Calculated properties

harmonic transition-state theory on RPBE//rev-vdW-DF2 run on surface reaction N2H4(ads) → 2 NH2(ads) on Ru(0001) with 1.9 preadsorbed Cp ligands per nm², in-plane cell area 1.59 nm² finished: log10(kf/s⁻¹) at 200 °C = 11.6, log10(kf/s⁻¹) at 300 °C = 11.9, log10(kf/s⁻¹) at 400 °C = 12.1, log₁₀(k_−1/s⁻¹), reverse step, per site with θ = 1 for each reacting adsorbate, T = 300 °C = -5.1